First-principles data

Formula; Space group; Method; Remark; Result
ordered InGa0.5Al0.5O3; R3; SevenNet-0 (machine-learned potential); -; "elastic constant C44 57.45 GPa; highest zone-centre vibration of the computed cell 626.2 cm⁻¹; energy of mixing from Ga3AlO6 and In3AlO6 in the R3 structure 12.82 meV/atom; Poisson's ratio (Hill average) 0.310; longitudinal speed of sound in a polycrystal 6.237 km/s; transverse speed of sound in a polycrystal 3.272 km/s"
Al2NP; P3m1; PET-OMat-S (machine-learned potential); -; "elastic constant C44 53.99 GPa; Poisson's ratio (Hill average) 0.279; Vickers hardness (empirical estimate) 8.880 GPa"
L10 PdNi; P4/mmm; EAM (force field); -; "elastic constant C44 79.22 GPa; Poisson's ratio (Hill average) 0.356; longitudinal speed of sound in a polycrystal 4.601 km/s; transverse speed of sound in a polycrystal 2.176 km/s; elastic Debye temperature 309.0 K"
Rb2KScH6; Fm-3m; PBE; -; "elastic constant C44 10.58 GPa; Poisson's ratio (Hill average) 0.228; longitudinal speed of sound in a polycrystal 3.965 km/s; transverse speed of sound in a polycrystal 2.355 km/s; elastic Debye temperature 289.6 K"
ordered CdS0.4Se0.2Te0.4; R3m; PBEsol; -; "elastic constant C44 12.43 GPa; Poisson's ratio (Hill average) 0.364; longitudinal speed of sound in a polycrystal 3.547 km/s; transverse speed of sound in a polycrystal 1.639 km/s; elastic Debye temperature 178.8 K"
ordered GaP0.25As0.5Sb0.25; P-42m; GFN1-xTB (tight binding); -; "elastic constant C44 34.61 GPa; Poisson's ratio (Hill average) 0.297; Vickers hardness (empirical estimate) 4.217 GPa; longitudinal speed of sound in a polycrystal 4.462 km/s; transverse speed of sound in a polycrystal 2.396 km/s; elastic Debye temperature 273.1 K"
AuCuSn2; P-3m1; PET-OMat-S (machine-learned potential); -; elastic constant C44 32.20 GPa
CoNiCu; P3m1; EAM (force field); -; elastic constant C44 60.00 GPa
MnCo3; P4/mmm; MEAM (force field); -; "elastic constant C44 111.1 GPa; Poisson's ratio (Hill average) 0.387; longitudinal speed of sound in a polycrystal 5.376 km/s; transverse speed of sound in a polycrystal 2.306 km/s; elastic Debye temperature 346.8 K"
FePtNi6; P4/mmm; EAM (force field); -; "elastic constant C44 116.5 GPa; Poisson's ratio (Hill average) 0.331"
Cd3Pr; Fm-3m; PBE; not the ground state; "elastic constant C44 24.53 GPa; largest spin moment on one atom 2.118 μB; Poisson's ratio (Hill average) 0.352; longitudinal speed of sound in a polycrystal 2.892 km/s; transverse speed of sound in a polycrystal 1.382 km/s; elastic Debye temperature 158.4 K"
ordered Ga0.4Al0.6P0.2Sb0.8; R3m; PET-OMat-S (machine-learned potential); -; "elastic constant C44 27.24 GPa; Poisson's ratio (Hill average) 0.255; Vickers hardness (empirical estimate) 4.573 GPa; longitudinal speed of sound in a polycrystal 4.592 km/s; transverse speed of sound in a polycrystal 2.635 km/s; elastic Debye temperature 286.6 K"
ordered Sn0.5Ge0.5C; R3m; PBE; -; elastic constant C44 92.92 GPa
ordered Na0.5Li0.5Ta0.5Nb0.5O3; R3; SevenNet-0 (machine-learned potential); -; "elastic constant C44 41.12 GPa; highest zone-centre vibration of the computed cell 888.5 cm⁻¹; energy of mixing from NaLiNb2O6 and NaLiTa2O6 in the R3 structure 1.882 meV/atom; Poisson's ratio (Hill average) 0.272; longitudinal speed of sound in a polycrystal 5.314 km/s; transverse speed of sound in a polycrystal 2.976 km/s"
NiAgCu2; I-4m2; PET-OMat-S (machine-learned potential); -; "elastic constant C44 67.98 GPa; Poisson's ratio (Hill average) 0.360"
Cu2SnBi; P-6m2; PET-OMat-S (machine-learned potential); -; "elastic constant C44 35.12 GPa; Poisson's ratio (Hill average) 0.331; longitudinal speed of sound in a polycrystal 3.463 km/s; transverse speed of sound in a polycrystal 1.741 km/s; elastic Debye temperature 212.1 K"